Calculated properties

crystal  space group  functional  formation energy [eV/atom]
CuSbTeSe  R3m  DFT-PBEsol  -0.09
Ca$_2$PtInGaAs$_3$  P-6m2  r²SCAN+rVV10  -0.87
Cr$_2$SiB$_2$  Cmmm  DFT-r2SCAN  -0.33
LiPtO(AsO$_4$)  P-1  DFT-r2SCAN  -1.24
WMoSe4  P-6m2  rev-vdW-DF2  -0.61
thallium bismuth oxide (TlBiO$_2$)  Pbcm  DFT-r2SCAN  -1.07
sodium copper sulfide (NaCuS$_2$)  Cmcm  DFT-r2SCAN  -0.58
BiSF  P4/nmm  DFT-PBEsol  -1.29
CrGeRuO$_6$  P4$_2$nm  r²SCANh  -1.73
Na$_3$SrFe$_2$(PO$_4$)$_3$  C2/c  r²SCAN+U  -2.49
Tl2Hg4AlCl9  P1  HSEsol  -1.00
intermetallic InBi$_2$  P-3m1  r²SCAN+rVV10  0.04
Si$_7$P$_9$H$_3$  P3  DFT-r2SCAN  -0.01
PaTa$_2$B$_3$O$_{12}$  C2/c  DFT-r2SCAN  -3.01
Fe3AlSn2  P6/mmm  DFT-r2SCAN  0.02
SbSe  R-3m  rev-vdW-DF2  -0.21